optB86b-vdW gives the (100) surface of Ti2PtPdSi2 (space group Pmn21) (3.8 Å film) (remark: doubtful: it includes the strain energy of another functional's geometry) a surface energy of 2.30 J/m2.